DFT results

Crystal & Symmetry & System & Theory & Unpaired electrons (charge +2) & Unpaired electrons (charge +1) & Unpaired electrons (charge 0) & Unpaired electrons (charge -1) \\
\hline
cubic O$_3$Sc$_2$ & Ia$\bar{3}$, No. 206 & zinc incorporated on the scandium sublattice, on the 8a site, fractional coordinates 0, 0, 0 & r2SCAN with HSE06 band edges & 1 & 0.00 & 1 & 0.00 \\